At the B2GP-PLYP-D3(BJ)//ωB97X-D3(BJ) level, dissociative electron capture by gaseous SbOF2 to give SbOF⁻ and atomic fluorine (remark: not checked against measurements) shows a thermochemical threshold energy at 0 K of 1.23 eV. At the rev-vdW-DF2 level, solid Ru(cod)(C7H7F) (C7H7F has SMILES Cc1ccc(F)cc1) (molecular crystal, P21/c, Z = 4 (primitive cell), ordered model of the disordered structure) shows a mean Ru-C bond length of 2.207 Å, a shortest intermolecular C-H contact of 2.60 Å, a shortest intermolecular H-H contact of 2.20 Å and a shortest intermolecular C-C contact of 3.49 Å. According to LDA, a superlattice of alternating (001) layers of perovskite SrTiO3 and SrHfO3 (1 and 1 cation planes in turn, stress-free, space group Pc, pseudocubic axes a ≤ b, single domain at 0 K and fixed strain) (remark: the same calculation in r2SCAN+rVV10 missed its lab check; the cell is polar, so this may be a frozen ferroelectric's response; its symmetry isn't settled; omits the quantum motion that keeps real SrTiO3 non-polar) has a permittivity between fields of ±1 MV/cm (normal to the layers) of 46.9, a polarization induced by 1 MV/cm (normal to the layers, in the stiffer sense) of 4.03 μC/cm², an energy density stored at 1 MV/cm (normal to the layers, in the stiffer sense) of 2.01 J/cm³, a polarization induced by 1 MV/cm (normal to the layers, in the softer sense) of 4.09 μC/cm² and an energy density stored at 1 MV/cm (normal to the layers, in the softer sense) of 2.04 J/cm³. At the r2SCAN level, a single O atom inserted into amorphous Ti35Al15N50 (in one cell, at the most stable site, with nearby atoms Al 1.80, Al 1.89, Al 1.92, Ti 2.23 Å away) (remark: a learned potential made the glass) shows a vibrational frequency of O in the fixed host (lowest of three modes) of 413 cm⁻¹, a vibrational frequency of O in the fixed host (middle of three modes) of 507 cm⁻¹ and a vibrational frequency of O in the fixed host (highest of three modes) of 627 cm⁻¹. At the r2SCAN level, a freestanding 0.76-nm-thick (110)-oriented thin film of copper (Fm-3m, cubic) (slab of 6 atomic layers, ordered F adlayer (5.5 atoms/nm²) on the top surface, 300 K, transport along [001]) (remark: not checked against measurements) shows a ballistic conductance per width of 8.29 G₀/nm, a ballistic conductance per cross-sectional area of 0.846 ×10¹⁵ S/m², a ratio to the bulk's ballistic conductance per area of 0.765, a ratio to the bulk's conductivity (at the same constant relaxation time) of 0.555 and a ratio to the clean film's ballistic conductance (along the same crystal direction) of 0.806. According to r2SCAN ΔSCF, a Ta-on-Zn substitution in wurtzite zinc monoxide (P63mc, hexagonal) (charge +3, atom: O with 1 Ta at 1.90 Å and 3 Zn at 2.08 to 2.21 Å, 1.9 Å from the defect) (remark: such values missed their lab check) has a core-level O 1s binding-energy shift (relative to the perfect crystal) of 2.16 eV, an initial-state part of the O 1s shift (relative to the perfect crystal) of 2.20 eV and a final-state (screening) part of the O 1s shift (relative to the perfect crystal) of -0.04 eV. According to BEEF-vdW on rescaled rev-vdW-DF2 geometries, a single tin atom substituted into the tungsten lattice 4.4 Å beneath the (110) face (remark: the same calculation in rev-vdW-DF2 missed its lab check on pure metals) has a substitution energy (Sn taken from solid α-Sn, W returned to solid W) of 1.88 eV. At the DD-PBE0 on HSE06 geometries level, a C-on-N substitution in sinoite (disilicon dinitride oxide) (charge 0, spin 1/2, about C1 symmetry, nucleus: Si with 1 O at 1.62 Å and 3 N at 1.71 to 1.73 Å, 4.42 Å from the atom with the most spin) (remark: the isotropic part lacks core polarization) shows an isotropic ²⁹Si hyperfine coupling a of -5.18 MHz and an axial ²⁹Si hyperfine coupling b (A∥ = a + 2b) of -0.56 MHz. At the r2SCAN+rVV10 level, the reaction Ru(tmm)(CO)3 → Ru(tmm)(CO)2* + CO (Ru(tmm)(CO)3 = tricarbonyl(trimethylenemethane)ruthenium) at a full inhibitor layer of butanethiol (bound by BuSH + OH* → C4H9S* + H2O; 2.7 per nm²), less one molecule per cell, on amorphous TiO2 with 4.1 OH per nm² (1.46 nm² cell) (remark: not checked against measurements; from a constrained structure, not a true saddle; one patch of a glass that a learned potential made) shows a transition-state energy (relative to the separated reactants) of 1.13 eV, an activation barrier (from the adsorbed state) of 1.74 eV and a shift of the transition-state energy by the inhibitor (inhibited less uninhibited surface, each at its best site) of 0.15 eV. At the r2SCAN level, F at the (10-12)[1-210] symmetric tilt grain boundary in hcp Ru (substituting for Ru, 1.46 solute atoms per nm²) shows a shortest F-Ru distance of 2.14 Å, a Bader charge of the F solute of -0.70 e and an expansion normal to the boundary, relative to the clean one of -0.04 Å. At the r2SCAN+rVV10//rev-vdW-DF2 level, the surface reaction SiH4_ad → SiH3_ad + H_ad on Si-terminated MoSi2(112) (tetragonal phase) in the presence of 12.1 coadsorbed O per nm² (slab area 1.24 × 10⁻¹⁴ cm² per cell) (remark: not checked against measurements; the surface itself rearranges; the layer has a lower arrangement that the search missed; may include a further rebuilding of the surface) shows a reaction energy (each species adsorbed separately) of -0.55 eV. At the rev-vdW-DF2 level, atomic O adsorbed on Mo(321) (remark: this method missed its lab check) shows a formation energy (against H2O(g) and H2(g)) of -1.82 eV. At the transition-state theory on rev-vdW-DF2//r2SCAN+rVV10 level, the reaction Si-H* + GeH4 → Si-GeH3* + H2 on (110) face of silicon in which every outermost atom carries one hydrogen atom (1.25 nm² supercell, gas pressure 10 Pa) (remark: this method missed its lab check on sticking probabilities; an upper limit) shows a log10 of the net rate per site in s⁻¹, ignoring competing reactions (150 °C) of -21.9, a log10 of the net rate per site in s⁻¹, ignoring competing reactions (250 °C) of -17.3, a log10 of the net rate per site in s⁻¹, ignoring competing reactions (350 °C) of -14.1 and a log10 of the net rate per site in s⁻¹, ignoring competing reactions (450 °C) of -11.8. According to CCSD(T)//ωB97X-D3(BJ), the gas-phase dissociative electron attachment e⁻ + BCl2(NMe3) → BCl(NMe3) + Cl⁻ (remark: not checked against measurements) has a thermochemical threshold energy at 0 K of 0.75 eV. According to RPBE ΔSCF on r2SCAN+rVV10 geometries, an Al atom (in C2H6AlCl; bonded to 2 C and Cl, and to 2 Si and 2 Ti of the surface) of reacted AlMe2Cl (inserted into a surface bond) on bare C54-TiSi2(001) (coverage 0.64 per nm²) (remark: not checked against measurements; the thin slab distorts; the surface is metastable, as it has a lower form; other products may be lower) has a core-level Al 2p3/2 binding-energy shift (relative to Al bonded to 2 C and Cl in gaseous AlMe2Cl, after adding the adsorbate-free surface's work function) of -3.01 eV. At the r2SCAN+rVV10 level, MeNH2 adsorbed on bare NiSi(010), in the setting Pnma, whose b is the shortest axis (adsorbed as the whole molecule, 0.89 per square nanometre) (remark: the thin slab distorts; the surface is metastable, as it has a lower form) shows a net Bader charge on the adsorbate of -0.03 e and a work function change on adsorption of -0.93 eV.